{"formula": "orthorhombic Gd2Ni8SiGe", "sg": "Immm", "xc": "DFT (PBEsol)", "mean nearest-neighbour (NN) distance of germanium for a coordination number of 8 [angstrom]": 2.410}
{"formula": "orthorhombic La6In2GaGe (lanthanum indium gallium germanide)", "sg": "F222", "xc": "DFT (r2SCAN)", "mean nearest-neighbour (NN) distance of germanium for a coordination number of 8 [angstrom]": 3.196}